Simulation summary

r2SCAN+rVV10 on r2SCAN geometries run on a-HfO2 (6.7 OH/nm²), recoil ejection of Hf(OH) from the surface, kick along the outward normal to the group Hf(OH) as a whole, which has 6 Hf-O bonds to the surface and whose Hf lies 2.22 Å below the highest atom, 1.19 nm² cell at 0 K (remark: not checked against measurements; a learned potential made the glass) finished: frozen-atom removal energy (to take neutral Hf(OH) far away with every atom frozen) = 20.50 eV